Formula	Symmetry	System	Functional	Remark	Result
Nb3Ga2C	P4132	(001) surface, 3.5 Å film	r2SCAN	-	γ_surf 2.52 J/m^2
Al₃Cu₂	P3̄m1, No. 164	iridium-for-aluminum substitution (11-fold site), 1 out of 18	r2SCAN	-	lattice parameter along the a axis 4.116 angstrom; lattice parameter c 4.947 angstrom; average distance from the impurity site to the 11 nearest atoms 2.647 angstrom; volumetric strain based on volume per atom -0.232 %
Ag₅Au₇	C2/m, No. 12	lead-for-silver substitution (next to 5 Ag and 7 Au), 1 out of 15	r2SCAN+SOC	-	density of electronic states g(E) within roughly 0.4 eV on either side of the Fermi level 0.270 states/eV per atom
CaNbO3	R-3m	-	r2SCAN	-	theoretical Eg 0.00 eV
Mo₃TaSi₂Ge₆	Pm, No. 6	-	r2SCAN	-	lattice parameter along the a axis 6.333 angstrom; lattice parameter b 3.420 angstrom; lattice parameter c 8.622 angstrom
TiHf₂C₂(001)	C2/m, No. 12	t_film = 11.7 Å	HSE06	-	theoretical Eg 0.00 eV
RuScK₂O₆	Fm3̄m, No. 225	-	PBEsol	-	density of electronic states g(E) within roughly 0.4 eV on either side of the Fermi level 0.387 states/eV per atom
Sn₅S₆(010)	C2/m, No. 12	t_film = 11.2 Å	r2SCAN+D3(BJ)	-	valence band maximum below the vacuum level 5.01 eV
Zr2IrNi3Si4	P-4m2	neutral H interstitial, 40-atom cell	HSE06	-	density of electronic states g(E) within roughly 0.4 eV on either side of the Fermi level 0.289 states/eV per atom
CdMg₂N₂	I4/mmm, No. 139	-	r2SCAN+rVV10	-	volume 12.8 Å³/atom
Bi₂Sb₄STe₈	Cm, No. 8	two-dimensional crystal, 1 monolayer	r2SCAN+D3(BJ)	-	cleavage energy Ecl 0.31 J/m^2
wurtzite-stannite CdCu₂SiSe₄	-	bismuth-for-cadmium substitution, 1 out of 4	PBEsol+D3(BJ)	-	theoretical highest occupied to lowest unoccupied eigenvalue gap 0.000 eV
CaAlSiH	P3m1	-	r2SCAN	-	volume 17.4 Å³/atom
RuCr₃V₄	Pmmm, No. 47	neutral oxygen interstitial defect, relative to the pure elements, supercell of 32 atoms	r2SCAN	-	defect formation energy -2.66 eV
CaPtPdGa2	P4/nmm	neutral Ga-on-Ca antisite, 30-atom cell, from the pure elements	PET-OMat-S (machine-learned potential)	doubtful: it relaxed to a cell whose proportions differ from the given one's by over 8%	defect formation energy 2.59 eV
Sn₃ZrSe₈	P2/m, No. 10	arsenic-for-selenium substitution (site 1 of 3), 1 out of 16	r2SCAN+D3(BJ)	-	substitutional energy 2.33 eV